First-principles data

At the a fit to the RPA's screening (on r2SCAN's bands) level, rock-salt ScN shows an inverse range of the screening of 1.47 Å⁻¹.